First-principles data

* C8 Nb1 Si4 Ta1 W2 (space group Cm, monoclinic): r2SCAN meta-GGA average Nb-site bond length (4 nearest neighbors) 2.064 Å
* Nb1 Ni4 Ru2 Si10 W1 (space group C2, monoclinic): r2SCAN meta-GGA average Nb-site bond length (4 nearest neighbors) 2.473 Å